the Pd-Au-In compound Pd4Au3In2 [C2/m, monoclinic] was studied in MACE-MPA-0 (machine-learned potential), where its G_Hill equals 31.25 GPa, its Young's modulus E in the Hill approximation equals 86.44 GPa, its VRH Poisson's ratio equals 0.383, its polycrystalline longitudinal elastic wave velocity vl equals 3.522 km/s, its polycrystalline shear wave velocity equals 1.534 km/s and its θD from elastic constants equals 199.4 K.
ordered Hg0.5Zn0.5Se0.5Te0.5 [Pmn21, orthorhombic] was studied in MACE-MPA-0 (machine-learned potential), where its G_Hill equals 16.64 GPa, its Young's modulus E in the Hill approximation equals 43.93 GPa, its VRH Poisson's ratio equals 0.321, its polycrystalline longitudinal elastic wave velocity vl equals 3.094 km/s, its polycrystalline shear wave velocity equals 1.590 km/s and its θD from elastic constants equals 171.0 K.
Within WC, the tin lead titanium oxide SnPbTi2O6 [I4mm, tetragonal] is found to have a G_Hill of 46.27 GPa, a Young's modulus E in the Hill approximation of 117.5 GPa, a VRH Poisson's ratio of 0.270, a polycrystalline longitudinal elastic wave velocity vl of 4.663 km/s, a polycrystalline shear wave velocity of 2.616 km/s and a θD from elastic constants of 371.4 K.
Within DFT (PBEsol), the lithium yttrium sulfide LiYS2 [I41/amd, tetragonal] is found to have a G_Hill of 38.61 GPa, a Young's modulus E in the Hill approximation of 95.20 GPa, an elastic stiffness coefficient c11 of 166.3 GPa, an elastic stiffness coefficient c12 of 31.28 GPa, an elastic stiffness coefficient c13 of 25.72 GPa and an elastic stiffness coefficient c33 of 75.08 GPa.
Within SevenNet-l3i5+D3(BJ) (machine-learned potential), ordered Sn0.6Ge0.4SSe [Cm, monoclinic] is found to have a G_Hill of 15.97 GPa, a Young's modulus E in the Hill approximation of 40.57 GPa and a VRH Poisson's ratio of 0.270.
LaCeInGe2 [Cmmm] was studied in MACE-MPA-0 (machine-learned potential), where its G_Hill equals 31.11 GPa, its Young's modulus E in the Hill approximation equals 79.58 GPa, its ω_max(Γ) of the simulation cell equals 207.1 cm-1, its E_mix (ref. La2InGe2 and Ce2InGe2, both P4/mbm) equals 7.340 meV per atom, its VRH Poisson's ratio equals 0.279 and its polycrystalline longitudinal elastic wave velocity vl equals 3.806 km/s.
Na2PbI4 [Cmmm] was studied in DFT (PBEsol), where its G_Hill equals 6.60 GPa, its Young's modulus E in the Hill approximation equals 16.56 GPa and its VRH Poisson's ratio equals 0.254.
Within PET-MAD-S 1.6 (machine-learned potential), NaCuTiF6 [P312] is found to have a G_Hill of 23.42 GPa, a Young's modulus E in the Hill approximation of 63.02 GPa, an ω_max(Γ) of the simulation cell of 553.3 cm-1, a VRH Poisson's ratio of 0.345, a polycrystalline longitudinal elastic wave velocity vl of 5.127 km/s and a polycrystalline shear wave velocity of 2.491 km/s.
PtTeSeS3 [P-1] was studied in rVV10, where its G_Hill equals 16.28 GPa, its Young's modulus E in the Hill approximation equals 42.77 GPa, its ω_max(Γ) of the simulation cell equals 280.5 cm-1, its E_mix (ref. PtTeSe4 and PtTeS4, both C2/m) equals -1.833 meV per atom and its VRH Poisson's ratio equals 0.314.
Within DFT (PBEsol), the cesium lithium iron chloride Cs2LiFeCl6 [Fm-3m, cubic] (remark: not the ground state) is found to have a G_Hill of 13.53 GPa, a Young's modulus E in the Hill approximation of 34.42 GPa, an elastic stiffness coefficient c11 of 37.34 GPa, an elastic stiffness coefficient c12 of 18.99 GPa, an elastic stiffness coefficient c44 of 17.56 GPa and a maximum spin magnetic moment on a single atom of 3.892 μ_B.
Within MACE-MPA-0 (machine-learned potential), the Sr-Mg-In compound SrMg6In2 [P4/mmm, tetragonal] is found to have a G_Hill of 14.61 GPa, a Young's modulus E in the Hill approximation of 38.34 GPa, an elastic stiffness coefficient c11 of 47.23 GPa, an elastic stiffness coefficient c12 of 24.28 GPa, an elastic stiffness coefficient c13 of 30.04 GPa and an elastic stiffness coefficient c33 of 42.88 GPa.
Within EAM (force field), MgPtPd4 [Cmmm] is found to have a G_Hill of 36.00 GPa, a Young's modulus E in the Hill approximation of 100.2 GPa, a VRH Poisson's ratio of 0.391, a polycrystalline longitudinal elastic wave velocity vl of 4.180 km/s, a polycrystalline shear wave velocity of 1.768 km/s and a θD from elastic constants of 238.7 K.
Co4PtNi2 [R3m] was studied in EAM (force field), where its G_Hill equals 61.41 GPa, its Young's modulus E in the Hill approximation equals 165.1 GPa, its elastic stiffness coefficient c11 equals 276.0 GPa, its elastic stiffness coefficient c12 equals 134.8 GPa, its elastic stiffness coefficient c13 equals 115.8 GPa and its elastic stiffness coefficient c33 equals 307.3 GPa.
the Co-Pt-Pd compound Co4Pt3Pd [P4/mmm, tetragonal] was studied in MACE-MPA-0 (machine-learned potential), where its G_Hill equals 105.2 GPa, its Young's modulus E in the Hill approximation equals 272.0 GPa, its elastic stiffness coefficient c11 equals 403.1 GPa, its elastic stiffness coefficient c12 equals 98.16 GPa, its elastic stiffness coefficient c13 equals 171.6 GPa and its elastic stiffness coefficient c33 equals 287.7 GPa.
Within rigid-ion Morse (force field), the nickel tin oxide Ni2SnO4 [Fd-3m, cubic] is found to have a G_Hill of 50.85 GPa, a Young's modulus E in the Hill approximation of 138.1 GPa, an elastic stiffness coefficient c11 of 185.5 GPa, an elastic stiffness coefficient c12 of 150.0 GPa, an elastic stiffness coefficient c44 of 99.37 GPa and an ω_max(Γ) of the simulation cell of 845.0 cm-1.
Within SevenNet-0 (machine-learned potential), the Ta-W-Mo compound TaWMo3 [I4mm, tetragonal] is found to have a G_Hill of 23.77 GPa, a Young's modulus E in the Hill approximation of 69.00 GPa, an elastic stiffness coefficient c11 of 298.0 GPa, an elastic stiffness coefficient c12 of 221.9 GPa, an elastic stiffness coefficient c13 of 207.6 GPa and an elastic stiffness coefficient c33 of 264.6 GPa.